DFT results

Formula; System; Functional; Remark; Result
amorphous InGaZnO4 of low density (4.75 g/cm³); "Ga atom (bonded to 5 O; 3.60 Å from the defect) at an O vacancy (charge 0; the missing O was bonded to 3 In; nearest metals In at 1.9 Å, In at 2.1 Å, In at 2.4 Å, Ga at 3.3 Å and Ga at 3.6 Å)"; HSE06 on r2SCAN geometries; "such values missed their lab check; a learned potential made the glass"; C_Q(⁷¹Ga) 8.5 MHz
amorphous In-Ga-O with In:Ga = 1:1; Ga atom (bonded to 5 O at 1.88 to 2.04 Å) (the lower in coupling of 2 such), sample 3, generated by quenching, no defect introduced; HSE06 on r2SCAN geometries; "such values missed their lab check; a learned potential made the glass"; C_Q(⁷¹Ga) 13.6 MHz
am-Ga2O3; "Ga atom (bonded to 5 O; to 4 O without the defect; 3.34 Å from the defect) at an O vacancy holding one H (charge -1; as H on metal; the missing O was bonded to 3 Ga; nearest metals Ga at 1.6 Å, Ga at 1.6 Å, Ga at 2.1 Å, Ga at 3.3 Å and Ga at 3.4 Å)"; DFT-r2SCAN; "such values missed their lab check; a learned potential made the glass; metals trap two of the electrons, and in HSE06 such forms are almost never as stable as charge +1"; "C_Q(⁷¹Ga) 11.0 MHz; EFG tensor asymmetry 0.58"
amorphous In-Ga-Zn oxide (In:Ga:Zn = 2:1:2); "Ga atom (neighbours O at 1.86, 1.89 and 1.90 Å; H at 1.53 Å; nearest metal In at 2.96 Å; 1.53 Å from the defect) at an O vacancy holding two H (charge 0; as two H on metals; the missing O was bonded to 3 In and 1 Ga; nearest metals Ga at 1.9 Å, In at 2.3 Å, In at 2.6 Å, In at 2.6 Å and Ga at 3.3 Å)"; LAK on r2SCAN geometries; "such values missed their lab check; a learned potential made the glass"; "C_Q(⁷¹Ga) -24.3 MHz; EFG tensor asymmetry 0.26"
amorphous In-Ga oxide (In:Ga = 3:1); Ga atom (bonded to 5 O at 1.87 to 2.26 Å), defect-free, quenched sample 1; DFT-r2SCAN; "such values missed their lab check; a learned potential made the glass"; "C_Q(⁷¹Ga) -7.2 MHz; EFG tensor asymmetry 0.57"